Calculated properties

sapphire (Al2O3), V_O-N_O, M_tot = 0 μ_B at q = +3, M_tot = 1 μ_B at q = +2, metastable state at q = +3 by DD-r2SCAN → transition level above valence band (+3/+2) 1.60 eV, transition level below conduction band (+3/+2) 8.55 eV
F on S's site in free-standing monolayer MoS2 (2H) under 2% biaxial tension by HSE06 (remark: such values missed their lab check) → transition level above valence band (+1/0) 0.81 eV, transition level below conduction band (+1/0) 0.94 eV, transition level relative to the vacuum level (+1/0) -5.47 eV, transition level above valence band (0/-1) 1.92 eV, transition level below conduction band (0/-1) -0.17 eV, transition level relative to the vacuum level (0/-1) -4.35 eV
bixbyite In2O3, Ir_In, In site type: 6 × O at mean 2.18 Å, spin polarization 1 μB at q = +1 and 0 μB at q = 0 by HSE06 → transition level above valence band (+1/0) 2.14 eV, transition level below conduction band (+1/0) 0.47 eV
rhombohedral AlLaO3 (No. 167), Ce_Al by G₀W₀@r2SCAN + r2SCAN relaxation energies (remark: less sure for a partly filled d or f shell; r2SCAN misplaces the host's 4f levels; the host's gap may be too narrow; not converged with the cell's size; not checked against measurements) → transition level above valence band (+1/0) 4.50 eV
ordered Hf0.5Zr0.5O2 (No. 7), H_i-W_Hf, overall spin moment 0 μB when the defect charge is +3, 1 μB when it is +2 by HSE06 (remark: the pair isn't bound at some charges) → transition level above valence band (+3/+2) 2.91 eV, transition level below conduction band (+3/+2) 2.71 eV
4H-SiC, V_C-B_C, both on k sites of C, spin moment 0 μB in charge state +1 and 1 μB in charge state 0 by r²SCAN (remark: this method missed its lab check) → transition level above valence band (+1/0) 1.51 eV, transition level below conduction band (+1/0) 1.10 eV
rutile GeO2 (P42/mnm), Sb on Ge's site next to a vacancy of Ge, in its lowest form at each charge by DD-r2SCAN (remark: not checked against measurements) → transition level above valence band (-2/-3) 2.51 eV, pressure coefficient of the transition level's height above the valence band (-2/-3) 8 meV/GPa, pressure coefficient of the transition level's depth below the conduction band (-2/-3) 44 meV/GPa
α-quartz SiO2, V_O-Ge_Si, M_tot = 1 μ_B at q = +1, M_tot = 0 μ_B at q = 0, metastable state at q = +1 by r²SCAN (remark: one charge is never the lowest (negative U); this method missed its lab check) → transition level above valence band (+1/0) 0.32 eV, transition level below conduction band (+1/0) 6.29 eV
diamond cubic Si (No. 227), Te_Si-Se_Si, charge-state-specific ground-state geometry by DD-r2SCAN → transition level above valence band (+1/0) 0.98 eV, pressure coefficient of the transition level's height above the valence band (+1/0) -12 meV/GPa, pressure coefficient of the transition level's depth below the conduction band (+1/0) -5 meV/GPa
monoclinic HfO2 (No. 14), Nb_Hf, charge-state-specific ground-state geometry by r²SCAN (remark: not checked against measurements) → transition level above valence band (0/-1) 3.75 eV, pressure coefficient of the transition level's height above the valence band (0/-1) 24 meV/GPa, pressure coefficient of the transition level's depth below the conduction band (0/-1) -19 meV/GPa
beta-Si3N4 (No. 176), V_N-P_Si, N site type: 3 × Si at mean 1.74 Å, spin polarization 0 μB at q = -2 and 1 μB at q = -3 by r²SCAN (remark: it has rearranged away from the named sites; this method missed its lab check) → transition level above valence band (-2/-3) 3.31 eV, transition level below conduction band (-2/-3) 1.68 eV
silicon carbodiimide nitride (Aea2, #41), Er replacing C by r2SCAN with HSE06 band edges (remark: an unsure finite-size correction; the host's gap may be too narrow; this method missed its lab check; 4f levels left out) → transition level above valence band (+3/+2) 1.01 eV, transition level below conduction band (+3/+2) 4.76 eV